DFT results

GGA-PBEsol gives hexagonal Ti5SiSb3 in P6_3/mcm, #193 a modulus of rigidity of 82 GPa and a modulus of elasticity of 204 GPa.

r²SCAN+rVV10 gives cubic Mg4N2Se in Fd-3m, #227 a modulus of rigidity of 46 GPa and a modulus of elasticity of 119 GPa.

r²SCAN predicts that Hf7Rh2B11 in P-3m1 has a surface energy γ of the lowest-energy face in its most stable termination of 1.07 J m⁻², an electron work function for the energetically most favorable surface orientation and termination of 4.29 eV and a proportion of rhodium on the lowest-energy crystal face as viewed from above of 95 %.

r²SCAN predicts that a neutral Ir vacancy in YIr3 in R-3m has a vacancy-induced Δμ_tot of 0.00 Bohr magnetons.

r²SCAN predicts that monoclinic LaAu3O6 in C2/c, #15 has a calculated density of 9.31 g/cc, an energy relative to competing phases of 64 meV per atom and a cohesive energy of 4.22 eV per atom.

r²SCAN predicts that triclinic Li2CaMgAl2N4 in P1, #1 has a compression modulus of 118 GPa.

r²SCAN+rVV10 predicts that monoclinic BiSb3S6 in P2_1/m, #11 has a compression modulus of 34 GPa.

r²SCAN+U ΔSCF, scaled to measurement gives tetragonal NaLa(CN2)2 in I422, #97 an E_abs(Ce³⁺, lowest 4f→5d) of 3.15 eV and an emission energy E_em of the 5d → 4f transition of Ce³⁺ of 2.99 eV.